Simulation summary

According to CCSD(T) with measured sublimation enthalpies, the W deposition reaction WCl5(g) + 5/6 (CH3)3CNH2(g) → W(s) + 5/6 CH3CCH(g) + 5/6 HCN(g) + 5 HCl(g) has a reaction enthalpy at 298 K of 3.69 eV.

At the r2SCAN+rVV10 level, the ligand transfer F* + SiCl3(CH3) → Cl* + SiFCl2(CH3), which hands Cl to a top La atom (originally bonded to 9 F) on LaF3(0001) (1.33 nm² cell) (remark: this method missed its lab check on barriers; other bonds change too) shows an activation barrier (from the adsorbed state) of 0.26 eV, a transition-state energy (relative to the separated reactants) of -0.38 eV, a reverse barrier (from the adsorbed products) of 0.95 eV and an overall barrier (largest rise from any state to a later one, desorption included) of 0.71 eV.

According to TASK on r2SCAN geometries, BN in the cubic F-43m structure with 6.25% of the N atoms replaced by O (5.3×10²¹ cm⁻³) (periodic array of neutral dopants, at the undoped r2SCAN lattice, no spin-orbit coupling) (remark: not checked against measurements) has a shift of the valence band edge on doping (aligned at the host's cores) of -0.253 eV, a spectral weight kept by the valence band edge of 97 %, a share of the valence band edge on O of 3.7 %, a shift of the conduction band edge on doping (aligned at the host's cores) of -0.227 eV, a spectral weight kept by the conduction band edge of 98 % and a share of the conduction band edge on O of 3.1 %.

At the r2SCAN meta-GGA level, an O atom (bonded to 4 Ga; 3.01 Å from the defect) at interstitial H (charge +1; as a hydroxyl; nearest metals Ga at 2.4 Å, Ga at 2.5 Å, Ga at 2.9 Å, In at 3.0 Å and Ga at 3.1 Å) in amorphous In-Ga-O with In:Ga = 1:5 (remark: such values missed their lab check; a learned potential made the glass; includes a lasting rearrangement of the glass; the sign means little, as η is near 1) shows a quadrupole coupling C_Q of ¹⁷O of -2.87 MHz and a field-gradient asymmetry η of 0.94.